Crystal	Space group	Case	Method	Result
Na3GaV2O4	R-3m, No. 166	-	r2SCAN meta-GGA	mean absorption cross section per unit volume of a small sphere in water at wavelengths from 700 to 1350 nm 3.0 μm² per μm³; mean absorption cross section per unit volume of a small sphere in water at wavelengths from 400 to 700 nm 51.9 μm² per μm³
FeInSn2O6	R3, No. 146	-	r2SCAN meta-GGA	mean absorption cross section per unit volume of a small sphere in water at wavelengths from 700 to 1350 nm 27.7 μm² per μm³; mean absorption cross section per unit volume of a small sphere in water at wavelengths from 400 to 700 nm 6.4 μm² per μm³
LiTiO2	I41/amd	-	r2SCAN meta-GGA	mean absorption cross section per unit volume of a small sphere in water at wavelengths from 700 to 1350 nm 9.8 μm² per μm³; mean absorption cross section per unit volume of a small sphere in water at wavelengths from 400 to 700 nm 39.2 μm² per μm³
NaFeNb2O6	P42/nmc	wavelength: 633, thickness: 10	r2SCAN meta-GGA	mean absorption cross section per unit volume of a small sphere in water at wavelengths from 700 to 1350 nm 24.5 μm² per μm³; mean interband contribution to Im ε between 800 and 2500 nm 4.1